Computed values

Crystal; Functional; Result
the gas-phase reaction AlMe2(OiPr) → AlMe2(OH) + propene; PBE0-D3(BJ); "magnitude of the imaginary vibrational frequency at the first-order saddle point 1907 cm-1; length of the C-H bond being cleaved at the first-order saddle point 1.359 angstrom; length of the O-C bond being cleaved at the first-order saddle point 1.935 angstrom; length of the incipient O-H bond at the first-order saddle point 1.280 angstrom"
gas-phase reaction BMe3 + H2O → BMe2(OH) + CH4; PBE0-D3(BJ); "magnitude of the imaginary vibrational frequency at the first-order saddle point 1308 cm-1; length of the O-H bond being cleaved at the first-order saddle point 1.231 angstrom; length of the B-C bond being cleaved at the first-order saddle point 1.807 angstrom; length of the incipient C-H bond at the first-order saddle point 1.384 angstrom; length of the incipient B-O bond at the first-order saddle point 1.608 angstrom"